Computed values

PbSb2O6-type CaSb2O6, ε_biax = -4.5% in the (0001) plane by PET-OMat-S+D3(BJ) (machine-learned potential) => average lattice thermal conductivity at room temperature 11.95 W/m-K, lattice thermal conductivity perpendicular to the c axis at room temperature 14.01 W/m-K, c-axis phonon thermal conductivity κ_ph at room temperature 7.825 W/m-K, mean κ_lat of the monoisotopic crystal at room temperature 12.07 W/m-K